When the band of the Si-O stretch of OH bonded to Si (mixed with the motion of the slab's own bonds; 2 modes per cell) at the reacting site before the step O-HfBr3* + NH3 → O-HfBr2(NH2)* + HBr (earlier: HfBr4 binds at O-H and loses Br as HBr) on hydroxylated (101) face of α-cristobalite SiO2 with 4.9 OH nm⁻² present as single silanols (1.6 nm² cell) is calculated with r2SCAN+rVV10, the bond length averaged over the stretching bonds is 1.616 Å, the longitudinal Cartesian force constant between the bonded atoms is 28.6 eV/Å² and the fraction of the band's vibrational character from the assigned motion is 73 %.

When the band of the antisymmetric C-H stretch of CH3 bonded to Si (6 modes per cell) at the reacting site before the step O-SiMe3* + AlMe3 → O-AlMe2* + SiMe4 (earlier: SiMe3(NMe2) binds at O-H and loses NMe2 as HNMe2) on hydroxylated α-Al2O3(0001) surface with 15.3 bridging OH groups per nm² (1.4 nm² cell) is calculated with r2SCAN+rVV10, the bond length averaged over the stretching bonds is 1.095 Å and the longitudinal Cartesian force constant between the bonded atoms is 29.8 eV/Å².

We ran r2SCAN+rVV10 on the band of the C-C stretch of CH3 bonded to C (mixed with the C-C stretch of C bonded to three C and Ru; the lower in wavenumber of 2 such; one mode per cell) at the reacting site after the step Ru(dmbd)(CO)3 → Ru(dmbd)(CO)2* + CO (dmbd = 2,3-dimethylbutadiene) on β-Si3N4(0001) with 6.0 NH2/nm² and 6.0 NH/nm² (1.5 nm² cell) (remark: the product may have lower forms) and found that its bond length averaged over the stretching bonds is 1.499 Å, its longitudinal Cartesian force constant between the bonded atoms is 20.5 eV/Å² and its fraction of the band's vibrational character from the assigned motion is 44 %.

When the band of the Pt-C stretch of CH3 bonded to Pt (one mode per cell) at the reacting site after the step Pt(MeCp)Me3 → Pt(MeCp)Me2* + Me* on p(2×2)-O on Ru(0001) at a quarter monolayer in hcp hollows (1.0 nm² cell) is calculated with rev-vdW-DF2 (remark: the product may have lower forms), the bond length averaged over the stretching bonds is 2.094 Å.

We ran DFT-PBEsol on the band of the Ge-H stretch of GeH bonded to three Si (one mode per cell) at the reacting site before the step Cl* + H* → HCl(g) (at two top atoms that face each other across a trough (Ge-Cl and Ge-H)) on otherwise H-covered Si(110) (1.3 nm² cell) and found that its bond length averaged over the stretching bonds is 1.543 Å.

We ran DFT-PBEsol on the band of the symmetric Ru-C stretch of CH bonded to two C and Ru (one mode per cell) at the reacting site after the step RuCp2 → Ru(C5H5)* + C5H5* on clean Ir(111) (1.0 nm² cell) (remark: the product may have lower forms) and found that its bond length averaged over the stretching bonds is 2.218 Å.

We ran r2SCAN+rVV10 on the band of the O-H stretch of OH bonded to two Zn (one mode per cell) at the reacting site before the step O-H* + O-ZnEt* → (O)2Zn* + C2H6 (earlier: ZnEt2 binds at O-H and loses Et as C2H6) on amorphous InGaZnO4 with 6.9 OH per nm² (1.2 nm² cell) (remark: one small patch, and a learned potential made the glass) and found that its bond length averaged over the stretching bonds is 0.965 Å and its longitudinal Cartesian force constant between the bonded atoms is 48.7 eV/Å².

When the band of the antisymmetric Hf-N stretch of NH2 bonded to Hf (2 modes per cell) at the reacting site before the step N-H* + N-Hf(NH2)3* → (N)2Hf(NH2)2* + NH3 (earlier: HfCl4 binds at N-H and loses Cl as HCl, then NH3 replaces the grafted group's Cl with NH2, releasing HCl (three times)) on AlN(10-10), with one NH2 on each top Al and one H on each top N (0.9 nm² cell) is calculated with r2SCAN+rVV10, the bond length averaged over the stretching bonds is 2.082 Å and the longitudinal Cartesian force constant between the bonded atoms is 14.6 eV/Å².

We ran r2SCAN+rVV10 on the band of the Mo-O stretch of O bonded to Mo and two Ti (one mode per cell) at the reacting site after the step MoO2Cl2 → MoO2Cl* + Cl* on clean anatase TiO2(101) (1.2 nm² cell) (remark: the product may have lower forms) and found that its bond length averaged over the stretching bonds is 1.818 Å, its longitudinal Cartesian force constant between the bonded atoms is 25.8 eV/Å² and its fraction of the band's vibrational character from the assigned motion is 77 %.

When the band of the O-H stretch of hydrogen-bonded OH bonded to Si (9 modes per cell) at the reacting site before the step O-H* + MoO2Cl2 → O-MoO2Cl* + HCl on OH-terminated 4H-SiC(0001) (one OH per surface Si atom) (1.0 nm² cell) is calculated with DFT-PBEsol (remark: an idealized termination), the bond length averaged over the stretching bonds is 0.986 Å.

When the band of the less bonded S-H stretch of hydrogen-bonded SH2 bonded to Zn (one mode per cell) on zincblende ZnS(110) surface with one H2S adsorbed per surface Zn atom and 1/3 of the molecules dissociated to SH + H (1.2 nm² cell) is calculated with DFT-PBEsol, the bond length averaged over the stretching bonds is 1.393 Å.

We ran rev-vdW-DF2 on the band of the antisymmetric Hf-O stretch of OH bonded to two Hf (one mode per cell) at the reacting site after the step O-H* + O-MoO2Cl* → (O)2MoO2* + HCl (earlier: MoO2Cl2 binds at O-H and loses Cl as HCl) on hydroxylated m-HfO2(001) with 7.6 bridging OH/nm² (1.1 nm² cell) (remark: the product may have lower forms) and found that its bond length averaged over the stretching bonds is 2.047 Å.